Computed values

Q: What does r2SCAN give for Si on C's site next to interstitial O in 4H-SiC (P63mc) (on the quasi-cubic site of C, net spin 1 μB at charge +3 and 0 μB at charge +2) (remark: one charge is never the lowest (negative U); one charge would lose its carrier to a band; such values missed their lab check)?
A: The energy released on relaxing charge state +3 from the equilibrium geometry of charge state +2 to its own is 0.43 eV, the Huang–Rhys factor in charge state +3, starting from the geometry of charge state +2 is 9.3, the ħω_eff, charge state q = +3, along the +3/+2 configuration coordinate is 40 meV, the energy released on relaxing charge state +2 from the equilibrium geometry of charge state +3 to its own is 0.51 eV, the Huang–Rhys factor in charge state +2, starting from the geometry of charge state +3 is 10 and the ħω_eff, charge state q = +2, along the +3/+2 configuration coordinate is 43 meV.